r2SCAN gives a neutral Y self-interstitial in YAuO₂ (yttrium gold oxide) (#166) (supercell of 28 atoms) a largest shift of a host atom of 1.403 Å.
PBEsol gives a neutral Y self-interstitial in Y₃Sb (yttrium antimonide) (#1) (supercell of 32 atoms) a largest shift of a host atom of 1.298 Å.
r2SCAN predicts that a neutral Ga self-interstitial in Sr-Ag-Ga-Sn compound SrAg₂GaSn (#44) (supercell of 25 atoms) has a largest shift of a host atom of 0.957 Å.
r2SCAN predicts that a neutral Ta monovacancy (next to 8 Mo and 6 Ta) in Ta-Mo compound Ta₃Mo₅ (#107) (supercell of 32 atoms) has a largest shift of a host atom of 0.150 Å.
r2SCAN predicts that a neutral Y-on-Fe antisite defect in Fe₂Y₂CSi₂ (#12) (supercell of 28 atoms) has a largest shift of a host atom of 0.394 Å.
HSE06 predicts that neutral interstitial Li in CsClF₆ (#148) (supercell of 24 atoms) has a largest shift of a host atom of 1.331 Å.
r2SCAN predicts that a neutral O interstitial in TiMn2O6 (P-31m) (27-atom cell) (remark: not the ground state) has a largest shift of a host atom of 0.490 Å.
PBEsol gives a neutral Yb monovacancy in C15 Ni₂Yb (supercell of 24 atoms) (remark: doubtful) a largest shift of a host atom of 0.402 Å.